Simulation summary

According to r2SCAN+rVV10, Ga$_4$CdSb$_4$S (Cm) has a shear modulus of 30 GPa and a Young's modulus of 77 GPa.
At the r2SCAN+U level, Ti$_2$Ga$_2$O$_7$ (C2/m) shows a net moment of 0.00 μB per atom.
At the r2SCAN+rVV10 level, a (111) slab of SnGa$_2$MgN$_4$ (I$\bar{4}$2m) (remark: may be polar) shows a surface energy of 2.45 J/m².
At the DFT-r2SCAN level, wolframite-type ScTaO4 (P2/c) shows a density of 6.89 g/cm³, an energy above competing phases of -72 meV/atom and a cohesive energy of 7.35 eV/atom.